Task: estimate the r2SCAN result for tetragonal ordered Mg$_{0.5}$Zn$_{0.5}$O (P$\bar{4}$m2) (+1% biaxial strain in the (001) plane).
Answer: length of lattice vector a 3.262 Å, c-axis lattice parameter 8.927 Å, density 4.253 g/cm^3, mean NN distance 1.972 Å, shortest O–X distance (X in the first shell) 1.964 Å and longest O–neighbour distance in the first coordination sphere 1.984 Å

Q: What does PBEsol give for TaRuIrAl (Pmmm)?
A: The enthalpy of formation is -0.60 eV per atom.

Task: estimate the r2SCAN result for hexagonal Ti$_6$HfAl (P$\bar{6}$m2) (+0.5% biaxial strain in the (0001) plane).
Answer: average DOS within approximately ±0.2 eV of the Fermi level 0.819 states/eV per atom, strain energy per atom 0.657 meV atom⁻¹ and direction-averaged in-plane stress σ$_{ip}$ (positive for tension) 1.108 GPa

Task: estimate the r2SCAN result for rhombohedral FeInF$_6$ (R$\bar{3}$) (remark: not the ground state; doubtful).
Answer: m$_h$* (harmonic average over directions) 2.002 m_e